First-principles data

orthorhombic PdInF5 in Pnna
functional: DFT (r2SCAN)
net spin moment: 0.00 μB per atom

Sr4CoFeN4 in C2/m
functional: DFT (r2SCAN)
remark: the magnetic order is undecided
net spin moment: 0.02 μB per atom

monoclinic Bi2FeTe5 in P21/c
functional: r²SCAN+rVV10
net spin moment: 0.00 μB per atom

rhombohedral W2N3 in R-3c
functional: DFT (r2SCAN)
net spin moment: 0.00 μB per atom

tetragonal ScTi4Co3Pd12 in P4mm
functional: DFT (r2SCAN)
remark: the magnetic order is undecided
net spin moment: 0.14 μB per atom

Li2Mn(CO3)2(O2) in P-1
functional: r²SCAN+U
net spin moment: 0.00 μB per atom

hexagonal GaHfN2 in P63mc
functional: DFT (r2SCAN)
net spin moment: 0.00 μB per atom

cubic CO2 in Pa-3
functional: r²SCAN+rVV10
net spin moment: 0.00 μB per atom

Sr3Al5P in Amm2
functional: DFT (r2SCAN)
net spin moment: 0.00 μB per atom

TcNiSi2 in P4/mmm
functional: DFT (r2SCAN)
net spin moment: 0.00 μB per atom

tetragonal Hf6AlP2 in I4/mmm
functional: r²SCAN+rVV10
net spin moment: 0.00 μB per atom

rhombohedral Ba3Y2P4 in R3
functional: DFT (r2SCAN)
net spin moment: 0.00 μB per atom

monoclinic MnFeSc2O6 in P21/m
functional: r²SCAN+U
net spin moment: 0.00 μB per atom

monoclinic Ca3IrO6 in P21/c
functional: hybrid DFT (HSE06)
net spin moment: 0.00 μB per atom

LiPdH3 in Pm-3m
functional: DFT (r2SCAN)
net spin moment: 0.00 μB per atom

trigonal Cr2SnTe5 in P3
functional: r²SCAN+rVV10
remark: the magnetic order is undecided
net spin moment: 0.22 μB per atom

monoclinic B2As in C2/m
functional: r²SCAN+rVV10
net spin moment: 0.00 μB per atom

rhombohedral B6O in R-3m
functional: DFT (r2SCAN)
net spin moment: 0.00 μB per atom

monoclinic Hf3O4H4 in P21/m
functional: DFT (r2SCAN)
net spin moment: 0.00 μB per atom

monoclinic GaC3N5 in Pm
functional: r²SCAN+rVV10
net spin moment: 0.00 μB per atom

tetragonal ZrRuO4 in I41md
functional: r²SCANh
net spin moment: 0.00 μB per atom

monoclinic La2Cr2B3 in Cm
functional: DFT (r2SCAN)
net spin moment: 0.00 μB per atom

monoclinic CuSc2TaN4 in C2/m
functional: DFT (r2SCAN)
net spin moment: 0.00 μB per atom

hexagonal ScBrCl in P63mc
functional: r²SCAN+rVV10
remark: the magnetic order is undecided
net spin moment: 0.00 μB per atom

CoRu2 in P-3m1
functional: DFT (r2SCAN)
remark: the magnetic order is undecided
net spin moment: 0.00 μB per atom

tetragonal Rh2WO6 in P42/mnm
functional: r²SCAN+U
net spin moment: 0.00 μB per atom

rhombohedral Ti2PN in R-3m
functional: r²SCAN+rVV10
net spin moment: 0.00 μB per atom

tetragonal GeSiSe4 in P-42m
functional: r²SCAN+rVV10
net spin moment: 0.00 μB per atom

monoclinic CuMgCrTe3 in C2/m
functional: r²SCAN+rVV10
remark: the magnetic order is undecided
net spin moment: 0.00 μB per atom

Ga7Ge2 in P-1
functional: DFT (r2SCAN)
net spin moment: 0.00 μB per atom

Bi2Se3 in P21/m
functional: r²SCAN+rVV10
net spin moment: 0.00 μB per atom

wurtzite CoO
functional: r²SCAN+U+rVV10
net spin moment: 0.00 μB per atom